Formula; Space group; System; Method; Result
ordered Sn0.5Ge0.5O2; -; (001) surface slab, film thickness ca. 8 Å, Miller indices {101} in the underlying tetragonal lattice, Se substitution at the outermost O positions; DFT-PBEsol; "mean nearest-neighbour distance 2.027 Å; thickness t measured between outermost atomic centres 8.232 Å; distance from a substituted site to the nearest host atom in the film 2.379 Å"
PdNiGe; P4/nmm; (100) surface, 7.2 Å film; DFT-PBEsol; "mean nearest-neighbour distance 2.383 Å; slab thickness between the outermost nuclei 5.497 Å; separation of the closest pair of atoms 2.333 Å"
NbSSe; P63mc; sheet, 2 layers; PBE+D3(BJ); "mean nearest-neighbour distance 2.509 Å; thickness t measured between outermost atomic centres 9.230 Å; average spacing between adjacent layers 5.980 Å"
Th3Si2; P4/mbm; (1 0 1) slab, 7.3 Å thick; DFT (r2SCAN); "mean nearest-neighbour distance 2.800 Å; slab thickness between the outermost nuclei 6.263 Å; separation of the closest pair of atoms 2.416 Å"
Ga2AlP2As; Cm; (0 1 0) slab, 3.9 Å thick; DFT-PBEsol; "mean nearest-neighbour distance 2.311 Å; slab thickness between the outermost nuclei 2.635 Å; separation of the closest pair of atoms 2.281 Å"
InGa2AlP4; Cm; (010) surface, 4.0 Å film; DFT-PBE; "mean nearest-neighbour distance 2.336 Å; slab thickness between the outermost nuclei 2.522 Å; separation of the closest pair of atoms 2.307 Å"
TaNbN2; P-6m2; (11-20) surface, 4.4 Å film; DFT-PBEsol; "mean nearest-neighbour distance 2.024 Å; slab thickness between the outermost nuclei 2.901 Å; separation of the closest pair of atoms 1.984 Å"
MgAg2La; Fm-3m; (1 1 0) slab, 7.6 Å thick; DFT-PBEsol; "mean nearest-neighbour distance 2.981 Å; slab thickness between the outermost nuclei 5.264 Å; separation of the closest pair of atoms 2.943 Å"
wurtzite GaSb; P63mc; (10-10) surface, 14.9 Å film; DFT-PBEsol; "mean nearest-neighbour distance 2.624 Å; slab thickness between the outermost nuclei 13.02 Å; separation of the closest pair of atoms 2.572 Å"
pilsenite (Bi4Te3); -; (11-20) slab, 4.4 Å thick; DFT-PBE; "mean nearest-neighbour distance 2.999 Å; slab thickness between the outermost nuclei 2.635 Å; separation of the closest pair of atoms 2.979 Å"
NbSTe; R3m; two-dimensional structure, 2-layer slab; PBE+D3(BJ); "mean nearest-neighbour distance 2.578 Å; thickness t measured between outermost atomic centres 9.806 Å; average spacing between adjacent layers 6.404 Å"
Heusler Ni2MnSn; Fm-3m; (1 1 0) slab, 6.4 Å thick; DFT-PBE; "mean nearest-neighbour distance 2.552 Å; slab thickness between the outermost nuclei 4.695 Å; separation of the closest pair of atoms 2.490 Å"
Mg3SSe2; P3m1; (11-20) slab, 8.3 Å thick; DFT (r2SCAN); "mean nearest-neighbour distance 2.450 Å; slab thickness between the outermost nuclei 6.631 Å; separation of the closest pair of atoms 2.355 Å"
TiMoP2; Imm2; (0 1 0) slab, 6.6 Å thick; DFT-PBE; "mean nearest-neighbour distance 2.454 Å; slab thickness between the outermost nuclei 5.379 Å; separation of the closest pair of atoms 2.372 Å"
Ta2NbC3; Immm; (0 1 0) slab, 9.0 Å thick; DFT-PBE; "mean nearest-neighbour distance 2.139 Å; slab thickness between the outermost nuclei 6.826 Å; separation of the closest pair of atoms 2.047 Å"
TaMo2; Fmmm; (1 1 0) slab, 3.9 Å thick; DFT-PBE; "mean nearest-neighbour distance 2.503 Å; slab thickness between the outermost nuclei 2.433 Å; separation of the closest pair of atoms 2.308 Å"
ThAgPO; P4/nmm; (100) surface, 5.9 Å film; DFT (r2SCAN); "mean nearest-neighbour distance 2.411 Å; slab thickness between the outermost nuclei 4.430 Å; separation of the closest pair of atoms 2.196 Å"
ordered Zr0.5Ti0.5Si; -; (100) surface slab, thickness t ≈ 10 Å (ordered-cell indices), Nb substitution at the outermost Zr sites; DFT-PBEsol; "mean nearest-neighbour distance 2.546 Å; thickness t measured between outermost atomic centres 8.543 Å; distance from a substituted site to the nearest host atom in the film 2.532 Å"
BaGa2As2; P2_1/c; (0 1 0) slab, 4.9 Å thick; DFT-PBEsol; "mean nearest-neighbour distance 2.559 Å; slab thickness between the outermost nuclei 3.484 Å; separation of the closest pair of atoms 2.393 Å"
TiC; P6_3/mmc; (0001) slab, 4.3 Å thick; DFT-PBE; "mean nearest-neighbour distance 2.019 Å; slab thickness between the outermost nuclei 2.023 Å; separation of the closest pair of atoms 2.019 Å"
Mg2CdZnO4; P3m1; (11-20) surface, 5.0 Å film; DFT-PBE; "mean nearest-neighbour distance 1.959 Å; slab thickness between the outermost nuclei 3.768 Å; separation of the closest pair of atoms 1.882 Å"
NiAs-type PtSn; P63/mmc; (11-20) surface, 6.2 Å film; DFT-PBEsol; "mean nearest-neighbour distance 2.674 Å; slab thickness between the outermost nuclei 4.085 Å; separation of the closest pair of atoms 2.650 Å"
Ta2O5; Pmmn; (0 1 0) slab, 19.7 Å thick; DFT-PBE; "mean nearest-neighbour distance 1.929 Å; slab thickness between the outermost nuclei 17.63 Å; separation of the closest pair of atoms 1.889 Å"
Au3CuIn2; P4mm; (1 1 0) slab, 5.0 Å thick; DFT-PBEsol; "mean nearest-neighbour distance 2.763 Å; slab thickness between the outermost nuclei 2.800 Å; separation of the closest pair of atoms 2.673 Å"
ordered Ge0.5Si0.5O2; I4_1md; (1 1 0) slab, 6.5 Å thick; DFT-PBEsol; "mean nearest-neighbour distance 1.773 Å; slab thickness between the outermost nuclei 6.216 Å; separation of the closest pair of atoms 1.710 Å"
CoNiB2; C2/m; (100) surface, 10.8 Å film; DFT-PBEsol; "mean nearest-neighbour distance 1.935 Å; slab thickness between the outermost nuclei 9.169 Å; separation of the closest pair of atoms 1.800 Å"
Ga2AlAs3; Imm2; (0 1 0) slab, 18.3 Å thick; DFT-PBE; "mean nearest-neighbour distance 2.481 Å; slab thickness between the outermost nuclei 16.73 Å; separation of the closest pair of atoms 2.463 Å"
V2MnCo; P4/mmm; (1 1 0) slab, 6.1 Å thick; DFT-PBEsol; "mean nearest-neighbour distance 2.393 Å; slab thickness between the outermost nuclei 4.112 Å; separation of the closest pair of atoms 2.330 Å"
W2MoS5Se; Cm; two-dimensional structure, 2-layer slab; PBE+D3(BJ); "mean nearest-neighbour distance 2.418 Å; thickness t measured between outermost atomic centres 9.439 Å; average spacing between adjacent layers 6.117 Å"
monoclinic Cu2GeS3; Cc; (010) surface, 16.7 Å film; DFT-PBEsol; "mean nearest-neighbour distance 2.240 Å; slab thickness between the outermost nuclei 15.40 Å; separation of the closest pair of atoms 2.196 Å"
TiP; P6_3/mmc; (11-20) slab, 3.5 Å thick; DFT-PBEsol; "mean nearest-neighbour distance 2.374 Å; slab thickness between the outermost nuclei 2.287 Å; separation of the closest pair of atoms 2.373 Å"
W4MoS10; Cm; sheet, 1 layer; PBE+D3(BJ); "mean nearest-neighbour distance 2.408 Å; thickness t measured between outermost atomic centres 3.153 Å; cell parameter a 3.158 Å; lattice constant b 27.36 Å"